{"compound": "In3GaO6", "space_group": "Ia-3", "system": "neutral O vacancy, O-rich", "method": "r2SCAN meta-GGA", "formation energy [eV]": 4.15}
{"compound": "Ca₂RuO₄ (dicalcium ruthenate)", "space_group": "#14", "system": "neutral vacant O site, O-rich", "method": "r2SCAN meta-GGA", "formation energy [eV]": 3.83}
{"compound": "rock-salt ScN", "space_group": "Fm-3m", "system": "neutral N vacancy, N-rich", "method": "r2SCAN meta-GGA", "formation energy [eV]": 3.27}
{"compound": "KTaO₃ (potassium tantalum oxide)", "space_group": "#221", "system": "neutral vacant Ta site, Ta-rich", "method": "r2SCAN meta-GGA", "formation energy [eV]": 16.36}
{"compound": "In₄AsSe₃", "space_group": "#139", "system": "neutral vacant In site, In-rich", "method": "r2SCAN+rVV10", "formation energy [eV]": 0.02}
{"compound": "InGeSe₃", "space_group": "#162", "system": "neutral vacant Se site, Se-rich", "method": "r2SCAN+rVV10", "formation energy [eV]": 1.57}
{"compound": "AgCuCdSnSe₄", "space_group": "#82", "system": "neutral vacant Se site, Se-rich", "method": "r2SCAN meta-GGA", "formation energy [eV]": 1.78}
{"compound": "Cd4TeS3", "space_group": "R3m", "system": "neutral Cd vacancy, Cd-rich", "method": "r2SCAN+rVV10", "formation energy [eV]": 1.36}